First-principles data

Task: estimate the GGA-PBE result for ordered Sc$_{0.5}$Al$_{0.5}$N [P$\bar{6}$m2].
Answer: conduction-band effective mass 0.26 m0

Q: What does GGA-PBEsol give for MgZnSc4O8 [F-43m]?
A: The conduction-band effective mass is 0.56 m0.

Task: estimate the GGA-PBEsol result for Au3AsS3 [R3c].
Answer: conduction-band effective mass 0.30 m0

Q: What does GGA-PBEsol give for CdZn2In2O6 [R3m] (-0.8% biaxial strain in the (11-20) plane)?
A: The conduction-band effective mass is 0.12 m0.

Q: What does r²SCAN give for W3MoO12 [I4mm] (+1.6% uniaxial strain along [001]) (remark: doubtful)?
A: The conduction-band effective mass is 0.27 m0.

Task: estimate the optB88-vdW result for TiSiO$_4$ (titanium orthosilicate) [F$\bar{4}$3m] (remark: doubtful).
Answer: conduction-band effective mass 3.48 m0

Task: estimate the PBE+U result for ordered Ti$_{0.5}$Zr$_{0.5}$O$_2$ [Pc].
Answer: conduction-band effective mass 1.75 m0

Task: estimate the LDA result for SrPbHfTiO6 [Pmmm] (+3% biaxial strain in the (001) plane, other dimensions held).
Answer: conduction-band effective mass 0.71 m0

Task: estimate the r²SCAN result for Ti$_2$N$_2$O [Imm2] (fixed Ge$_2$N$_2$O cell).
Answer: conduction-band effective mass 0.61 m0

Q: What does GGA-PBE give for KBiZr$_2$O$_6$ [Pmm2] (uniaxial [010] strain of +1.2%) (remark: doubtful)?
A: The conduction-band effective mass is 1.32 m0.

Q: What does GFN1-xTB (tight binding) give for a 2D form of ordered W$_{0.5}$Mo$_{0.5}$S$_2$ (uniaxial strain of -0.75% in the sheet plane, transverse to the shortest primitive vector)?
A: The conduction-band effective mass is 0.51 m0.

Q: What does GGA-PBEsol give for LaYGa$_2$O$_6$ [P3m1]?
A: The conduction-band effective mass is 0.32 m0.